Simulation summary

Calculations on Fe2PtNi4(010) [Cm] (thickness t = 5.1 Å) with DFT (PBEsol) yield a total magnetic moment per atom of 1.29 μ_B/atom.
Calculations on a neutral Sr vacancy in Sr2Ir4SnSb3 [P-4m2] (30-atom cell) with optB88-vdW yield a density of states within about 0.4 eV of the Fermi energy of 0.576 states/eV per atom.